Simulation summary

Q: What does HSE06 ΔSCF on r2SCAN geometries give for a Zn atom (neighbours O at 1.96, 2.01, 2.07, 2.15 and 2.16 Å; nearest metal Ga at 2.71 Å; 2.9 Å from the defect) at interstitial H (charge +1; as a hydroxyl; nearest metals In at 2.6 Å, Zn at 2.6 Å, In at 2.6 Å, Ga at 2.7 Å and Zn at 2.9 Å) in amorphous InGaZnO4 generated with a cooling rate of 3 K/ps (remark: not checked against measurements; a learned potential made the glass; includes a lasting rearrangement of the glass; without the cell's charged background, about 0.2 eV higher per unit of positive charge)?
A: The core-level Zn 2p binding-energy shift (relative to its element's mean in the defect-free film) is -0.19 eV.

Q: What does DD-PBE0 on HSE06 geometries give for the Ga_{Si}-H_{i} complex in alpha-quartz O2Si [P3221] (charge -1, spin 1/2, about C1 symmetry, nucleus: Ga with 3 O at 1.82 to 1.93 Å, part of the defect and with the most spin) (remark: this charge is never the stable one)?
A: The quadrupole coupling eQVzz/h of ⁶⁹Ga is 20.7 MHz and the net spin on the atom (in its Voronoi cell) is 0.575 electrons.